Computed values

Crystal & Space group & System & Functional & Remark & Electron affinity [eV] \\
\hline
MoNCl$_{3}$ & P$\bar{1}$ & two-dimensional (2D) nanosheet, 1 layer & N12 & - & 5.91 \\
(001) MgZnO$_{2}$ surface & I4$_{1}$/amd & 8.5 Å film & HSEsol & - & 2.65 \\
(100) Ga$_{2}$BN$_{3}$ surface & Imm2 & 7.4 Å film & PBEsol & - & 3.65 \\
In$_{7}$GaSe$_{5}$S$_{3}$ & Pm & two-dimensional (2D) nanosheet, 1 layer & HSE06+D3(BJ) & doubtful & 4.05 \\
(0001) Sr$_{3}$MnN$_{3}$ surface & P6$_{3}$/m & 10.4 Å film & HSE06 & doubtful & 2.59 \\
Hg2SeTe & Pmn21 & (110) surface, 4.0 Å film & PBEsol & - & 3.81 \\
(110) NaTaN$_{2}$ surface & I$\bar{4}$2d & 11.3 Å film & HISS & - & 2.34 \\
(100) Ba$_{2}$CdAsBi surface & Cmc2$_{1}$ & 7.1 Å film & PBEsol & - & 3.27 \\
(010) CuSbS surface & Pnma & 5.9 Å film & r2SCAN & - & 4.41 \\
(11$\bar{2}$0) RbDyO$_{2}$ surface & R$\bar{3}$m & 3.5 Å film & PBEsol & - & 2.00 \\
NaP & - & film with its surfaces parallel to the (001) planes, about 10 Å thick, with K for the outermost Na & HSEsol & - & 0.82 \\
ThCuPO & P4/nmm & (100) surface, 7.7 Å film & r2SCAN+D4 & - & 3.04 \\